## CrMnBe4 (space group F-43m)
r2SCAN meta-GGA results
bulk modulus K: 102 GPa

## IrGe4 (space group P3121)
r2SCAN meta-GGA results
crystallographic density Dx: 9.16 g cm⁻³
ΔE vs. competing phases: 38 meV/atom
cohesive energy Ec: 4.65 eV per atom
total DOS at the Fermi energy: 0.23 per eV per atom

## NaRuIrO₆ (space group #11)
r2SCAN meta-GGA results
ΔHf: -0.98 eV per atom

## CsRbAu₂O₂ (space group #71)
r2SCAN meta-GGA results
crystallographic density Dx: 6.96 g cm⁻³
ΔE vs. competing phases: 7 meV/atom
cohesive energy Ec: 3.26 eV per atom

## Fe₃VO₆ (space group #33)
r2SCAN+U results
volume per atom: 10.7 Å^3/atom

## barium hexafluoroplumbate (space group #166)
r2SCAN meta-GGA results
calculated smallest valence-to-conduction band separation at the same k-point: 3.87 eV

## Be₂GaF₇ (space group #4)
DFT (PBE) results
volume per atom: 13.3 Å^3/atom

## Sc6Ir2Al (space group Immm)
r2SCAN meta-GGA results
ΔHf: -0.67 eV per atom

## Li2O (space group Fm-3m)
r2SCAN0 results
calculated smallest valence-to-conduction band separation at the same k-point: 8.54 eV
crystallographic density Dx: 2.12 g cm⁻³
ΔE vs. competing phases: -758 meV/atom
experiment: density 2013 kg/m³ (298 K)

## RbBaPdS₇ (space group #8)
HSE06 hybrid DFT results
calculated smallest valence-to-conduction band separation at the same k-point: 1.96 eV

## Mn₅Au₃Ga (space group #5)
r2SCAN meta-GGA results
crystallographic density Dx: 10.94 g cm⁻³
cohesive energy Ec: 3.54 eV per atom
total DOS at the Fermi energy: 0.223 per eV per atom

## TaOs2 (space group Fd-3m)
DFT (PBE) results
magnetization M: 0.00 μ_B/atom